First-principles data

r²SCAN predicts that an added boron atom in amorphous Ti₆₀Ni₄₀ (in one cell, at the highest saddle of the easiest endless path, with nearby atoms Ni 1.90, Ni 1.92, Ti 2.19, Ti 2.31, Ti 2.40, Ti 2.41 Å away, without zero-point energy) (remark: not checked against measurements; a site's energy may be too low, if the glass itself settled; a most stable site has a host atom moved to another place, and a lower one may have been missed; a learned potential made the glass) has an activation energy of diffusion of 1.68 eV.

PBEsol with a finer k-mesh on r2SCAN+rVV10 geometries predicts that an orthorhombic (Pca2_1) ZrO₂(001) ferroelectric capacitor with Mo(110) electrodes at zero bias (8 cation planes thick, bcc Mo strained to fit the film, abrupt single-domain model, polarization counted from cubic fluorite, with 1/2 O added for each outermost cation at its top interface, polarized toward the top interface) (remark: not checked against measurements; includes any change in the interface's reconstruction) has an energy change from the stoichiometric interface (relative to O2 at 0 K, uncorrected) of -4.18 eV per O added.

harmonic transition-state theory on optB88-vdW//rev-vdW-DF2 gives the reaction MoH2(Cp)* → MoH(Cp)* + H* on Mo(321) (remark: the same calculation in rev-vdW-DF2 missed its lab check on barriers) a log10 of the forward rate constant in s⁻¹ (300 °C) of 11.1 and a log10 of the forward rate constant in s⁻¹ (400 °C) of 11.4.

HSE06 on r2SCAN geometries predicts that an O atom (bonded to 3 Ga; 3.55 Å from the defect) at interstitial H (charge -1; as a hydroxyl; nearest metals Ga at 2.4 Å, Ga at 2.6 Å, Ga at 2.7 Å, Ga at 2.7 Å and Ga at 2.8 Å) in amorphous In-Ga mixed oxide with a molar In-to-Ga ratio of 1:5 (remark: such values missed their lab check; a learned potential made the glass; metals trap two of the electrons, and in HSE06 such forms are almost never as stable as charge +1) has a quadrupole coupling C_Q of ¹⁷O of 4.26 MHz.

r2SCAN+rVV10 predicts that O₂ on hydroxylated monoclinic ZrO₂(001) with 7.5 bridging OH per nm² (non-dissociative adsorption, θ = 0.93 nm⁻²) has a net Bader charge on the adsorbate of -0.02 e, a vacuum level shift on adsorption of -0.09 eV and a magnitude of the adsorbate's Hirshfeld spin moment of 1.95 μB.

G0W0@ωB97X-D3(BJ)//ωB97X-D3(BJ) gives gaseous CHClBr2 (name: dibromochloromethane) a binding energy of occupied level 7 (counted from the highest, with levels of like energy grouped) of 16.6 eV.

harmonic transition-state theory on r2SCAN+rVV10//rev-vdW-DF2 gives cyclo[CCHCHCHCH]* → cyclo[CCCHCHCH]* + H* on the Al/Cu-terminated η2-CuAl(001) surface (axes b < c < a) (remark: the same calculation in rev-vdW-DF2 missed its lab check on barriers) a log10 of the forward rate constant in s⁻¹ (200 °C) of -3.3, a log10 of the forward rate constant in s⁻¹ (300 °C) of -0.4, a log10 of the forward rate constant in s⁻¹ (400 °C) of 1.6 and a log10 of the backward rate constant in s⁻¹ (300 °C, per site at unit coverages) of 1.7.

HSE06 on r2SCAN geometries gives an O atom (bonded to 1 In, 1 Ga and 2 Zn; 3.41 Å from the defect) at interstitial H (charge +1; as a hydroxyl; nearest metals In at 2.6 Å, In at 2.7 Å, In at 2.8 Å, In at 2.9 Å and Ga at 3.1 Å) in amorphous In-Ga-Zn oxide (In:Ga:Zn = 4:2:3) (remark: such values missed their lab check; a learned potential made the glass) a quadrupole coupling C_Q of ¹⁷O of -1.93 MHz.

HSE06 ΔSCF on r2SCAN+rVV10 geometries gives an N atom (in C6H18HfN3; bonded to 2 C and Hf, and to Hf of the surface; one of 2 alike) of the adsorbed product of the step O-H* + HfCp(NMe2)3 → O-Hf(NMe2)3* + CpH on hydroxylated m-HfO₂(1̄11) with terminal and bridging OH coverages of 2.3 and 2.3 nm⁻² (θ = 0.76 nm⁻²) (remark: not checked against measurements; the product may have lower forms) a core-level N 1s binding-energy shift (relative to N bonded to 2 C and Hf in gaseous HfCp(NMe2)3, a mean over 3 such atoms) of 0.32 eV.

ωB97X-D3(BJ) predicts that the gas-phase reaction Ru(CH₃O)F₄ + CH₃OH → Ru(CH₃O)₂F₃ + HF has a H-F distance (new bond in the second product) of 0.93 Å and a H-F Mayer bond order (new bond in the second product) of 0.97.

ωB97M-V//ωB97X-D3(BJ) gives the gas-phase dissociation ScEt3⁺ → ScEt2⁺ (rearranged) + C2H5 (remark: not checked against measurements) a dissociation energy at 0 K of 1.01 eV.

optB88-vdW//rev-vdW-DF2 predicts that the SiH₃Cl* → SiH₃* + Cl* elementary reaction on Si-terminated TaSi₂ ((101̄2) facet) with an Cl precoverage of 9.2 per nm² (1.53 nm² surface supercell) (remark: the same calculation in rev-vdW-DF2 missed its lab check on clean surfaces' barriers; the layer has a lower arrangement that the search missed; the barrier may be too high, as the path starts above the reactants' lowest state; the surface itself rearranges; counts from the reactant's rearranged layer; the top may be too high, as its layer is in a higher form than the reactant's; may include a further rebuilding of the surface; the layer is metastable; it binds differently on the clean surface) has an energy of the transition state less that on the clean surface, both relative to the gas of 3.10 eV.

PBEsol on HSE06 geometries gives Mg_Al–Y_Al in 2H-AlN (charge 0, spin 1/2, about Cs symmetry, nucleus: Y with 5 N at 2.14 to 2.81 Å, part of the defect, 2.17 Å from the atom with the most spin) a net spin on the atom (in its Voronoi cell) of 0.042 electrons.

HSE06 on r2SCAN geometries gives an O atom (bonded to 3 In; 3.32 Å from the defect) at an O vacancy holding two H (charge +2; as one H on metal and a hydroxyl; the missing O was bonded to 2 In and 2 Ga; nearest metals Ga at 1.8 Å, In at 2.4 Å, Ga at 2.4 Å, In at 2.4 Å and Ga at 3.4 Å) in amorphous In-Ga mixed oxide with a molar In-to-Ga ratio of 3:1 (remark: such values missed their lab check; a learned potential made the glass; the sign means little, as η is near 1) a quadrupole coupling C_Q of ¹⁷O of 4.12 MHz.

HISS gives an O vacancy with added 2 H near the interface of SiO2 on Si(001) (model 2) (depth in a-SiO₂ = 1.4 Å, relative to interface 1) (remark: one site in one model; a metastable level in HSE06; the passivant doesn't stay bonded at the defect; the same calculation in HSE06 missed its lab check) a transition level above valence band of Si (+2/+1) of 0.81 eV.

PBEsol ΔSCF on r2SCAN+rVV10 geometries predicts that a surface O atom (bonded to 2 Ga, and to Ga of the adsorbate; level with the adsorbate-free surface's top heavy atom) beside reacted GaMe3 (split into C2H6Ga (on O) and CH3 (on Ga)) on clean β-Ga₂O₃(010) slab (θ = 0.73 nm⁻²) (remark: its lab check passed, but had no case like this; the surface is metastable, as it has a lower form; other products may be lower) has a core-level O 1s binding energy (from the vacuum level of the adsorbate-free surface, calibrated to one measured line) of 536.34 eV and a core-level O 1s binding-energy shift (relative to the substrate's own line) of -0.08 eV.

r2SCAN on HSE06 geometries predicts that Ga_Al–La_Al in corundum (Al₂O₃) (charge +1, spin 1/2, about C1 symmetry, nucleus: La with 10 O at 2.14 to 3.04 Å, part of the defect, 4.16 Å from the atom with the most spin) has a net spin on the atom (in its Voronoi cell) of 0.029 electrons.

LAK on r2SCAN geometries predicts that a Ga atom (bonded to 4 O at 1.84 to 1.88 Å) in amorphous In-Ga mixed oxide with a molar In-to-Ga ratio of 2:1 (undefected host, quenched structure no. 7) (remark: such values missed their lab check; a learned potential made the glass) has a quadrupole coupling C_Q of ⁷¹Ga of 29.3 MHz.

HSE06 predicts that B_Ga–Be_Ga in wurtzite GaN [P6₃mc] (charge 0, spin 1/2, about Cs symmetry, nucleus: N with 1 B at 1.60 Å and 2 Ga at 2.01 Å, with the most spin) has an isotropic ¹⁴N hyperfine coupling a of 33.0 MHz, an axial ¹⁴N hyperfine coupling b (A∥ = a + 2b) of 37.9 MHz, a quadrupole coupling eQVzz/h of ¹⁴N of 4.02 MHz, a field-gradient asymmetry η of 0.33, a net spin on the atom (in its Voronoi cell) of 0.812 electrons and a net s spin on the atom (in its PAW sphere) of 0.022 electrons.

r²SCAN gives cleavage on the (01-12) plane of TiSi2 [P6222] (C40 structure, cut between atomic planes 0.44 Å apart, with 1 Si per cell outermost on one side and 2 Si per cell on the other) (remark: r2SCAN probably overstates the clean faces' magnetism) a rigid separation energy (at a rigid opening of 0.15 Å) of 0.129 J/m², a rigid separation energy (at a rigid opening of 0.3 Å) of 0.447 J/m², a rigid separation energy (at a rigid opening of 0.45 Å) of 0.869 J/m², a rigid separation energy (at a rigid opening of 0.6 Å) of 1.332 J/m², a rigid separation energy (at a rigid opening of 0.8 Å) of 1.943 J/m² and a rigid separation energy (at a rigid opening of 1.05 Å) of 2.619 J/m².

DD-r2SCAN predicts that Li_C in cubic diamond (C) (M_tot = 3 μ_B at q = 0, M_tot = 2 μ_B at q = -1) (remark: the spin is unsure; such values missed their lab check) has a relaxation energy (charge 0, from the geometry of charge -1) of 0.22 eV, a Huang Rhys factor (charge 0, from the geometry of charge -1) of 3.2, an effective phonon energy (charge 0, along the 0/-1 configuration coordinate) of 69 meV, a relaxation energy (charge -1, from the geometry of charge 0) of 0.23 eV, a Huang Rhys factor (charge -1, from the geometry of charge 0) of 3.6 and an effective phonon energy (charge -1, along the 0/-1 configuration coordinate) of 63 meV.

GGA-PBEsol gives B3-type ZnO with cation-site occupancies of 25% Na and 25% Al (stress-free, Zn₂₄Na₁₂Al₁₂O₄₈ SQS supercell, one configuration) (remark: the same calculation in HSE06 missed its lab check) a calculated band gap (counting any defect levels) of 0.65 eV.

PBEsol at r2SCAN's lattice gives Si on As's site next to interstitial H in cubic BAs [F-43m] (charge 0, Cs symmetry, local vibrational mode: the 3rd highest of 9) a harmonic wavenumber (64-site cell, one k-point) of 779 cm-1.

r²SCAN predicts that a Zn atom (bonded to 4 O; 3.18 Å from the defect) at an O vacancy with two H 2.1 and 4.1 Å away (charge +2; as one H on metal and a hydroxyl; the missing O was bonded to 1 In and 2 Ga; the metals nearest to the vacant site are Ga at 2.4 Å, In at 2.5 Å, Ga at 2.6 Å, In at 3.2 Å and In at 3.3 Å) in a-InGaZnO (In:Ga:Zn = 3:2:1) (remark: such values missed their lab check; a learned potential made the glass) has a quadrupole coupling C_Q of ⁶⁷Zn of 17.9 MHz and a field-gradient asymmetry η of 0.55.

r²SCAN predicts that F bound to the Ti vacancy in Ti₅Si₃ [P6₃/mcm] (most stable inequivalent Ti site, 5 Ti neighbours around F, including the vacancy formation energy, F supplied by HF with H₂ as by-product, Ti removed to elemental Ti) (remark: not checked against measurements; a site further from the vacancy may bind it more) has a solution energy (without zero-point energy) of 1.55 eV and a solution energy (with zero-point energy) of 1.48 eV.

LAK ΔSCF on r2SCAN geometries gives an O atom (neighbours Ga at 1.94 Å (which has 5 O), In at 2.04 Å (6 O), In at 2.09 Å (5 O); 2.55 Å from the defect) at interstitial H (charge -1; as H on metal; nearest metals In at 1.8 Å, In at 1.9 Å, In at 2.8 Å, Ga at 3.1 Å and In at 3.5 Å) in a-InGaZnO (In:Ga:Zn = 5:1:6) (remark: not checked against measurements; a learned potential made the glass; usually not the lowest form at this charge; includes a lasting rearrangement of the glass; without the cell's charged background, about 0.2 eV higher per unit of positive charge) a core-level O 1s binding-energy shift (relative to its element's mean in the defect-free film) of -0.78 eV.

optB88-vdW//rev-vdW-DF2 predicts that WO₂Cl₂(ads) → WO₂Cl(ads) + Cl(ads) on Si-terminated tetragonal WSi₂(112), CH₃-precovered at 4.8 nm⁻² (1.24 nm² surface supercell) (remark: the same calculation in rev-vdW-DF2 missed its lab check on clean surfaces' barriers; the surface itself rearranges; the layer rearranges into a higher form than its reference, and a lower one may exist; the barrier may be far too high, as the path may not begin at the reactant's lowest pose; the saddle has no imaginary mode on a rigid slab) has an activation barrier from the adsorbed reactant of 1.06 eV.

r²SCAN gives Ge_Si–S_C in 4H-SiC (on the hexagonal C and hexagonal Si sites, net moment 1 μB at charge +1 and 0 μB at charge 0) (remark: the pair isn't bound at some charges; this method missed its lab check) a transition level above valence band (+1/0) of 2.36 eV and a transition level below conduction band (+1/0) of 0.25 eV.

one-shot HSE06 on r2SCAN+rVV10 orbitals and geometries gives a free-standing (001) film of 6 cation layers cut from α-PbO2-type (Pbcn) GeO2 (indexed on a 4.3 × 5.3 × 4.8 Å cell, 2×1 cell, with 2 H2O taken up on each face per 46 Å² cell) (remark: not checked against measurements) an energy relative to the bulk rutile (P42/mnm) phase and free H2O at 0 K of 223.0 meV per cation and an energy of the crystal that it was cut from relative to the bulk rutile (P42/mnm) phase of 115 meV per cation.

HSE06 ΔSCF on r2SCAN+rVV10 geometries predicts that a C atom (in C16H41N4Nb; bonded to 2 H, N and C; C-N 1.46 Å, C-C 1.53 Å; one of 5 alike) of reacted Nb(NtBu)(NEt2)3 (turned into C16H41N4Nb (with H2 from the slab, on O)) on SiO₂(101) (α-cristobalite, single SiOH: 4.9 nm⁻²) (θ = 0.61 nm⁻²) (remark: not checked against measurements; other products may be lower) has a core-level C 1s binding-energy shift (relative to C bonded to 2 H, N and C in gaseous Nb(NtBu)(NEt2)3, a mean over 6 such atoms) of 0.77 eV.

B3LYP-D4/C-PCM gives the second intermediate in the aqueous cleavage of the Ge-Si bond of GeH2(OH)-SiH3 (a cluster model of SiGe) by F⁻ with NH4⁺ (3 further explicit waters, etchant at 1 mol/L, its parts already together, associative path; at this point: with the bond broken and a new group on the center) a Ge-Si distance (bond to the leaving group) of 4.293 Å, a Ge-F distance (new bond) of 1.813 Å and an angle between the new bond and the bond to the leaving group of 89 degrees.

r²SCAN predicts that an In atom (bonded to 6 O; 3.94 Å from the defect) at interstitial H (charge -1; as H on metal; nearest metals Ga at 1.6 Å, In at 2.8 Å, In at 3.1 Å, In at 3.3 Å and Ga at 3.3 Å) in a-InGaZnO (In:Ga:Zn = 4:1:1) (remark: such values missed their lab check, which had only other elements; a learned potential made the glass; usually not the lowest form at this charge) has a quadrupole coupling C_Q of ¹¹⁵In of -161 MHz and a field-gradient asymmetry η of 0.88.